[r²SCAN] Co4NiB [Cmcm]: shear modulus μ = 100 GPa, Young's modulus of elasticity = 260 GPa
[AFQMC on cohesion (with the RPA's size correction)] scheelite-type SrMoO4 [I4_1/a]: atomisation energy per atom calculated with AFQMC = 5.87 eV/atom, relative correlation contribution to the cohesive energy = 49 %
[r²SCAN] (100)-oriented orthorhombic KLaTc2O6 surface [Pmn2_1]: surface energy σ = 1.24 J/m^2
[r2SCAN+rVV10] triclinic Ga2GeTe4 [P1]: volume = 30.4 Å^3/atom